First-principles data

[hybrid DFT (HSE06)] Cs2GeTe3O12 (space group R-3m): heat of formation = -1.3 eV per atom
[DFT (r2SCAN)] Zr2C (space group Pn-3m), no spin: heat of formation = 0.1 eV per atom
[a constant relaxation time in r²SCAN] sulvanite Cu3VS4 (space group P-43m), temperature: 300, doping: 20: n-type Seebeck coefficient S (CRTA, n = 10²⁰ cm⁻³, T = 300 K) = -286 μV/K, Seebeck coefficient at 300 K and a hole concentration of 10²⁰ cm⁻³ in the constant relaxation time approximation = 210 μV/K
[DFT (r2SCAN)] SrFeSbO5 (space group C2/c): largest site-resolved magnetic moment = 3.68 μ_B, volume magnetization μ_0M = 0.00 T, magnetic energy difference ΔE = E_other − E_FM (lowest-energy other order) = -28 meV per magnetic atom